Calculations on F4Pd [C2] with r²SCAN+rVV10 yield a density of 5.04 g/cm³ and a cohesive energy of 2.98 eV/atom. Calculations on CMo4Ta [P4/nmm] with r²SCAN yield a density of 11.25 g/cm³, an energy above competing phases of -12 meV/atom, a cohesive energy of 6.59 eV/atom and a states at Fermi level of 0.41 per eV per atom.